First-principles data

Task: estimate the PET-OMAD-S (machine-learned potential) result for Ga2SnBi2 (I4/mmm).
Answer: elastic constant C11 49.69 GPa, elastic constant C12 54.37 GPa, elastic constant C13 49.69 GPa, elastic constant C33 68.20 GPa and elastic constant C44 6.92 GPa

Q: What does PET-OMat-S (machine-learned potential) give for Nb5Ta (P-3m1, no. 164)?
A: The elastic constant C11 is 183.4 GPa, the elastic constant C12 is 159.4 GPa, the elastic constant C13 is 169.2 GPa, the elastic constant C33 is 173.2 GPa, the elastic constant C44 is 25.07 GPa and the highest zone-centre vibration of the computed cell is 208.8 cm⁻¹.

Task: estimate the PET-OMat-S (machine-learned potential) result for NiSrS3 (P6_3/mmc, no. 194).
Answer: elastic constant C11 72.67 GPa, elastic constant C12 46.96 GPa, elastic constant C13 30.05 GPa, elastic constant C33 87.33 GPa, elastic constant C44 -20.76 GPa and highest zone-centre vibration of the computed cell 338.8 cm⁻¹

Q: What does PET-OMAD-S (machine-learned potential) give for CuRhTa (I4mm, no. 107)?
A: The elastic constant C11 is 221.4 GPa, the elastic constant C12 is 242.2 GPa, the elastic constant C13 is 148.0 GPa, the elastic constant C33 is 389.2 GPa, the elastic constant C44 is 87.52 GPa and the highest zone-centre vibration of the computed cell is 226.9 cm⁻¹.

Task: estimate the GGA-PBEsol result for WFePt2 (P4/mmm).
Answer: elastic constant C11 549.5 GPa, elastic constant C12 80.59 GPa, elastic constant C13 185.0 GPa, elastic constant C33 406.6 GPa, elastic constant C44 156.3 GPa and Poisson's ratio (Hill average) 0.275

Q: What does SevenNet-l3i5 (machine-learned potential) give for Ga2ZnIr4Fe (P4/mmm, no. 123) (remark: doubtful: it relaxed to a cell whose proportions differ from the given one's by over 8%)?
A: The elastic constant C11 is 282.1 GPa, the elastic constant C12 is 137.8 GPa, the elastic constant C13 is 169.3 GPa, the elastic constant C33 is 312.4 GPa and the elastic constant C44 is 56.51 GPa.

Q: What does GGA-PBEsol give for Pt2FeMo (P4/mmm, no. 123)?
A: The elastic constant C11 is 524.5 GPa, the elastic constant C12 is 85.68 GPa, the elastic constant C13 is 179.7 GPa, the elastic constant C33 is 405.8 GPa, the elastic constant C44 is 157.1 GPa and the highest zone-centre vibration of the computed cell is 259.3 cm⁻¹.

Q: What does PET-OMAD-S (machine-learned potential) give for Zn4CuBa2Ge3 (P-4m2, no. 115)?
A: The elastic constant C11 is 101.1 GPa, the elastic constant C12 is 24.93 GPa, the elastic constant C13 is 47.14 GPa, the elastic constant C33 is 87.54 GPa, the elastic constant C44 is -85.34 GPa and the highest zone-centre vibration of the computed cell is 194.1 cm⁻¹.

Q: What does PET-OMat-S (machine-learned potential) give for GaHgNi (P4_2/mmc, no. 131)?
A: The elastic constant C11 is 122.5 GPa, the elastic constant C12 is 41.15 GPa, the elastic constant C13 is 73.72 GPa, the elastic constant C33 is 147.9 GPa, the elastic constant C44 is -6.28 GPa and the highest zone-centre vibration of the computed cell is 219.9 cm⁻¹.

Task: estimate the r²SCAN result for AgInSe2 (R-3m).
Answer: elastic constant C11 110.6 GPa, elastic constant C12 48.89 GPa, elastic constant C13 47.62 GPa, elastic constant C33 89.95 GPa and elastic constant C44 -32.12 GPa

Task: estimate the MACE-MPA-0 (machine-learned potential) result for Pt2CoNi2Al3 (R3m).
Answer: elastic constant C11 276.3 GPa, elastic constant C12 160.0 GPa, elastic constant C13 123.0 GPa, elastic constant C33 294.3 GPa, elastic constant C44 22.59 GPa and highest zone-centre vibration of the computed cell 307.6 cm⁻¹

Task: estimate the PET-OMat-S (machine-learned potential) result for CoBa2Ge (R3m, no. 160).
Answer: elastic constant C11 41.30 GPa, elastic constant C12 17.96 GPa, elastic constant C13 0.35 GPa, elastic constant C33 0.56 GPa, elastic constant C44 -0.02 GPa and highest zone-centre vibration of the computed cell 196.5 cm⁻¹